First-principles data

| Crystal | Symmetry | Method | Colour CIELAB (L*) | Colour CIELAB (a*) | Colour CIELAB (b*) | Colour CIELAB (C*) |
|---|---|---|---|---|---|---|
| TiMnFeSb | F-43m | DFT-r2SCAN | 80 | 2 | 5 | 5 |
| Y3RuB7 | Cmcm | DFT-r2SCAN | 70 | -1 | 0.00 | 1 |
| Sc4IrAu2Zn | R-3m | DFT-r2SCAN | 72 | 4 | 8 | 9 |
| Ba2Pd6InB | R-3m | DFT-r2SCAN | 78 | -1 | 4 | 4 |
| SrMgIn2 | P4/mmm | DFT-r2SCAN | 82 | 7 | -1 | 8 |
| Sc6CuSn2 | P-62m | DFT-r2SCAN | 71 | -4 | 0.00 | 4 |
| BaIn6Sn | P4/mmm | DFT-r2SCAN | 85 | 1 | -3 | 3 |
| Pt9CuGa2 | P4/mmm | DFT-r2SCAN | 84 | -3 | 2 | 4 |
| Ta2V4W5 | P-1 | DFT-r2SCAN | 79 | 0.00 | 2 | 2 |
| MoPd5Pt2 | Pbam | DFT-r2SCAN | 89 | 0.00 | 2 | 2 |
| V6AuSb | Pm-3 | DFT-r2SCAN | 81 | 0.00 | 1 | 1 |
| La4BiSb2As | P2/m | r2SCAN+rVV10 | 66 | 0.00 | -4 | 4 |
| Mg4Pt | Pbam | DFT-r2SCAN | 91 | -1 | 6 | 6 |
| Nb2RhIr9 | P4/mmm | DFT-r2SCAN | 85 | -1 | 1 | 2 |
| GaZrS | P4/nmm | DFT-r2SCAN | 69 | 5 | 5 | 7 |
| AgInSn | Cm | DFT-r2SCAN | 89 | 0.00 | 0.00 | 0.00 |
| CaNi2Cu | R-3m | DFT-r2SCAN | 80 | 1 | 5 | 5 |
| SrAu2In | P6_3/mmc | DFT-r2SCAN | 81 | 7 | 9 | 11 |
| TmCu2In | Fm-3m | DFT-r2SCAN | 77 | -6 | 9 | 10 |
| Mg4PdPt3 | R-3m | DFT-r2SCAN | 84 | 3 | 1 | 3 |
| Mg3Rh5Si2 | P4/mbm | DFT-r2SCAN | 78 | 1 | 6 | 6 |
| BaMgIn | C2/m | DFT-r2SCAN | 79 | 0.00 | -1 | 1 |
| Ca6PdAg5 | Cmmm | DFT-r2SCAN | 87 | -3 | 17 | 18 |
| CaRh4Sn6 | I-42m | DFT-r2SCAN | 77 | 0.00 | -1 | 1 |